{"compound": "Y₂Co₂O₇", "space_group": "Fd3̄m", "method": "r²SCAN+U", "crystal density [g/cm3]": 5.70, "signed distance to the hull of all other phases (positive above) [meV per atom]": 56}
{"compound": "Rb₂Si₃O₇", "space_group": "R3̄m", "method": "r²SCAN", "crystal density [g/cm3]": 4.17, "signed distance to the hull of all other phases (positive above) [meV per atom]": 96, "cohesive energy (E_coh) [eV per atom]": 5.64}
{"compound": "Ag₆As₄O₁₃F", "space_group": "Cm", "method": "r²SCAN", "crystal density [g/cm3]": 5.14, "signed distance to the hull of all other phases (positive above) [meV per atom]": 44, "cohesive energy (E_coh) [eV per atom]": 3.68, "density of states at the Fermi energy [per eV per atom]": 0.15}
{"compound": "KSr₂SmS₄", "space_group": "Cmmm", "method": "r²SCAN", "crystal density [g/cm3]": 3.76, "signed distance to the hull of all other phases (positive above) [meV per atom]": 3}
{"compound": "Nb₃₁VGe₁₅B", "space_group": "Cm", "method": "r²SCAN", "crystal density [g/cm3]": 8.29, "signed distance to the hull of all other phases (positive above) [meV per atom]": 24, "cohesive energy (E_coh) [eV per atom]": 6.09, "density of states at the Fermi energy [per eV per atom]": 0.35}
{"compound": "Sc₃ReC₄", "space_group": "Immm", "method": "r²SCAN", "crystal density [g/cm3]": 6.59, "signed distance to the hull of all other phases (positive above) [meV per atom]": 82, "cohesive energy (E_coh) [eV per atom]": 6.79, "density of states at the Fermi energy [per eV per atom]": 0.16}
{"compound": "Ag₂Nb₂MoO₈F₂", "space_group": "Aem2", "method": "r²SCAN+rVV10", "crystal density [g/cm3]": 6.00, "signed distance to the hull of all other phases (positive above) [meV per atom]": 49, "cohesive energy (E_coh) [eV per atom]": 5.59}
{"compound": "Y₅MnSi₃", "space_group": "Pbcm", "method": "r²SCAN", "crystal density [g/cm3]": 4.64, "signed distance to the hull of all other phases (positive above) [meV per atom]": 178, "cohesive energy (E_coh) [eV per atom]": 4.73, "density of states at the Fermi energy [per eV per atom]": 0.58}